1. cadmium diiodide (CdI<sub>2</sub>), isolated sheet, -2% biaxial strain in its plane: PW91 harmonic average of the effective mass of holes over crystal directions 0.695 mₑ, ΔE vs. the undeformed cell 4.997 meV atom⁻¹, mean normal membrane stress (tension positive) -0.735 N/m
2. In<sub>3</sub>Se<sub>2</sub>S (Cm, monoclinic), -1% biaxial strain in the (100) plane: PBE+D3(BJ) distance from In to its farthest first-shell neighbor 2.793 Å, ε<sub>⊥</sub> (normal to the (100) plane) 0.648 %
3. thortveitite-type dizinc pyrophosphate: DFT (LDA) calculated energy band gap 3.4 eV
4. WMn<sub>3</sub>O<sub>8</sub> (C2/m, monoclinic): DFT-PBE spin polarization P close to the Fermi level 40.38 %, largest on-site spin moment 3.216 μB